Simulation summary

YPt2Cu (I4/mmm), Ta substitutional on Y (TaY), 1-in-8 replacement by HISS => density of states N(E) averaged over approximately EF ± 0.4 eV 0.253 states/eV per atom
TiMoN (P4/nmm) by PBEsol => density of states N(E) averaged over approximately EF ± 0.4 eV 0.573 states/eV per atom
Ga2SbBi (I-42d) by LDA => density of states N(E) averaged over approximately EF ± 0.4 eV 0.072 states/eV per atom
Ti5P3 (P63/mcm), vanadium substitutional on Ti (5-fold site), 1-in-20 replacement by optPBE-vdW => density of states N(E) averaged over approximately EF ± 0.4 eV 0.866 states/eV per atom
Sc3O (P6322), neutral interstitial N (N_{i}), calculated in a cell of 24 atoms by HSE06 => density of states N(E) averaged over approximately EF ± 0.4 eV 0.745 states/eV per atom
antiperovskite Sc3InN (Pm-3m), P substitutional on N (PN), 1-in-8 replacement by optB88-vdW => density of states N(E) averaged over approximately EF ± 0.4 eV 0.491 states/eV per atom
MgRuRhSi (F-43m) by r²SCAN+SOC => density of states N(E) averaged over approximately EF ± 0.4 eV 0.333 states/eV per atom
Ba2CaIn2Sb4 (C2/m), neutral Sb vacancy (VSb) (7-fold site), calculated in a cell of 36 atoms by PBEsol => density of states N(E) averaged over approximately EF ± 0.4 eV 0.262 states/eV per atom
Pd7InSb2As2 (C2/m), neutral Sb interstitial (Sb_{i}), calculated in a cell of 48 atoms by r2SCAN => density of states N(E) averaged over approximately EF ± 0.4 eV 0.332 states/eV per atom
Pd4Ag2Au (C2) by AM05 => density of states N(E) averaged over approximately EF ± 0.4 eV 1.003 states/eV per atom
L12 TaRh3 (Pm-3m) by HSE06 => density of states N(E) averaged over approximately EF ± 0.4 eV 0.365 states/eV per atom
Ga5AlN2As4 (Cm), S substitutional on N (SN) (site 1 of 2), 1-in-6 replacement by r2SCAN => density of states N(E) averaged over approximately EF ± 0.4 eV 0.107 states/eV per atom
Th3P4-type La3Te4, neutral Te vacancy (VTe), calculated in a cell of 28 atoms by PBEsol => density of states N(E) averaged over approximately EF ± 0.4 eV 0.757 states/eV per atom
Ti2IrSi2 (C2/m), Mn substituting for Ir, 1 in 6 by vdW-DF3-opt1 => density of states N(E) averaged over approximately EF ± 0.4 eV 0.660 states/eV per atom
Sc4InN3 (P63/mmc), neutral Sc interstitial (Sc_{i}), calculated in a cell of 48 atoms by PBEsol => density of states N(E) averaged over approximately EF ± 0.4 eV 0.289 states/eV per atom
InAlPSb (P3m1), neutral Al interstitial (Al_{i}), calculated in a cell of 36 atoms by LDA => density of states N(E) averaged over approximately EF ± 0.4 eV 0.227 states/eV per atom
HfPtNi4 (F-43m) by rMS-RPBEl => density of states N(E) averaged over approximately EF ± 0.4 eV 0.990 states/eV per atom
rock-salt CrN (Fm-3m), Pt substituting for Cr, 1 in 16 by r²SCAN+rVV10 (remark: not the ground state) => density of states N(E) averaged over approximately EF ± 0.4 eV 0.222 states/eV per atom, spin polarization ratio near the Fermi energy 51.26 %, total magnetic moment per cell 45.46 μ_B, maximum atom-resolved spin moment 2.702 μ_B
Y5Ge3 (P63/mcm) by r²SCAN+SOC => density of states N(E) averaged over approximately EF ± 0.4 eV 0.523 states/eV per atom
Fe3Co4NiB4 (Cmm2), neutral Fe-on-Co antisite (FeCo) (next to 4 B, 3 Co, 5 Fe and 3 Ni), calculated in a cell of 36 atoms by r²SCAN+rVV10 => density of states N(E) averaged over approximately EF ± 0.4 eV 0.544 states/eV per atom, spin polarization ratio near the Fermi energy -53.73 %, total magnetic moment per cell 39.22 μ_B, maximum atom-resolved spin moment 2.614 μ_B
IrCoCu2Al6 (P3m1), neutral Co vacancy (VCo), calculated in a cell of 40 atoms by HSE06 => density of states N(E) averaged over approximately EF ± 0.4 eV 0.206 states/eV per atom
Hf3TiIr2Al16 (I4mm) by PBEsol => density of states N(E) averaged over approximately EF ± 0.4 eV 0.400 states/eV per atom, formation energy referenced to the P4/mmm phases of Hf2IrAl8 and Ti2IrAl8 1.980 meV atom⁻¹
V3CrSe8 (R-3m) by HSE03 (remark: doubtful: the cells may be in different spin or electronic states, so their differences needn't come from the stated change) => density of states N(E) averaged over approximately EF ± 0.4 eV 0.336 states/eV per atom, spin polarization ratio near the Fermi energy 65.83 %, maximum atom-resolved spin moment 3.001 μ_B
Ta2WMo2 (Fmm2), neutral Ta-on-W antisite, 35-atom cell by PBEsol => density of states N(E) averaged over approximately EF ± 0.4 eV 0.624 states/eV per atom
Sc3RhGaAl2Ge2 (Amm2) by HSE06 => density of states N(E) averaged over approximately EF ± 0.4 eV 0.252 states/eV per atom
Ti3TaC3 (Cmcm) by HSE06 => density of states N(E) averaged over approximately EF ± 0.4 eV 0.278 states/eV per atom
ScHfPt4In2 (P-6m2), Ti substitutional on Hf (TiHf), 1-in-4 replacement by r²SCAN+SOC => density of states N(E) averaged over approximately EF ± 0.4 eV 0.505 states/eV per atom
iridium monoboride (IrB) (P-6m2), Cl substitutional on B (ClB), 1-in-18 replacement by HSE12 => density of states N(E) averaged over approximately EF ± 0.4 eV 0.165 states/eV per atom
Au4ZnGe (Fddd) by HSE06 => density of states N(E) averaged over approximately EF ± 0.4 eV 0.309 states/eV per atom
AgCu6In (P-6m2), neutral interstitial C (C_{i}), calculated in a cell of 24 atoms by PBEsol => density of states N(E) averaged over approximately EF ± 0.4 eV 0.278 states/eV per atom
Ta2GaC MAX phase (P63/mmc), W substitutional on Ta (WTa), 1-in-16 replacement by HSE06 => density of states N(E) averaged over approximately EF ± 0.4 eV 0.288 states/eV per atom
Ti2Pt9Zn (P4/mmm) by HSE06 => density of states N(E) averaged over approximately EF ± 0.4 eV 0.410 states/eV per atom